bare Ru(0001) versus methylated amorphous SiO2 (a model of SiOCH), with 2.8 Si-CH3 and 1.4 OH per nm², initial uptake of tricarbonyl(2,3-dimethylbutadiene)ruthenium after the inhibitor acetylacetone (enol) (100 Pa; a layer with a one-molecule gap in each cell wherever it stays), precursor at 10 Pa by transition-state theory on rev-vdW-DF2//r²SCAN+rVV10 (no better than guessing on published processes) (remark: this method missed its lab check on sticking probabilities; first steps on ideal surfaces, not a film's selectivity; one patch of a glass that a learned potential made; the slab may have a lower form; this approach missed its lab check on selectivity; uptake on Ru(0001) may be too high; uptake on SiOCH may be too low) -> orders of magnitude by which uptake on Ru(0001) is faster than on SiOCH at 150 °C 14.3